Calculated properties

DFT-PBEsol predicts that Sr2H3Br in P-3m1 (remark: doubtful: two programs disagree under PBEsol) has an optical anisotropy Δn (ne − no) of -0.105.